Calculated properties

1. Ge (100) with a CoCr2O4 (100) overlayer: r2SCAN+rVV10 with HSE06 band edges valence band offset Ev(CoCr2O4) − Ev(Ge) -2.18 eV, conduction band offset Ec(CoCr2O4) − Ec(Ge) 1.00 eV
2. TlInTe2 (110) with a rhombohedral GeTe (11-20) overlayer: r2SCAN+rVV10 with HSE06 band edges valence band offset Ev(GeTe) − Ev(TlInTe2) 0.402 eV, conduction band offset Ec(GeTe) − Ec(TlInTe2) 0.194 eV